Simulation summary

Task: estimate the r²SCAN+rVV10 result for the band of the bend of OH bonded to Si (mixed with the motion of the slab's own bonds; Si-O stretch of OH bonded to Si; one mode per cell) at the reacting site before the step O-H* + SiMe3(OEt) → O-SiMe3* + EtOH on amorphous SiO2 with 4.1 OH/nm² (cell area 1.5 nm²) (remark: one small patch, and a learned potential made the glass; less sure, as it couples to atoms that were held).
Answer: relative contribution of the named vibration to the band 65 %